| Formula | Case | Theory | Remark | Result |
|---|---|---|---|---|
| F/Al(110) with 13.3 F atoms nm⁻² adsorbed on the originally clean surface | reaction 1/2 F2(g) → F(surface), 0.90 nm² surface cell | rev-vdW-DF2//r²SCAN+rVV10 | r2SCAN+rVV10 missed its lab check; a rebuilt layer, which a real surface needn't reach | mean differential reaction energy over the range from zero to this coverage -4.58 eV; coverage-averaged reaction energy, 8.9 nm⁻² → this coverage -4.65 eV |
| surface dissociation step AlClI2* + * → AlClI* + I* on Al/Co-terminated CoAl(110) | - | harmonic transition-state theory on optB88-vdW//rev-vdW-DF2 | the same calculation in rev-vdW-DF2 missed its lab check on barriers | log10 of the reactive sticking probability at 300 °C 0.0 |